According to LAK on r2SCAN geometries, a Ga atom (bonded to 4 O; 3.34 Å from the defect) at interstitial H (charge -1; as H on metal; nearest metals Zn at 1.6 Å, In at 2.0 Å, Ga at 2.9 Å, Ga at 3.1 Å and In at 3.3 Å) in low-density a-InGaZnO4 (ρ = 5.24 g/cm³) (remark: such values missed their lab check; a learned potential made the glass; usually not the lowest form at this charge) has a quadrupole coupling C_Q of ⁷¹Ga of -19.5 MHz.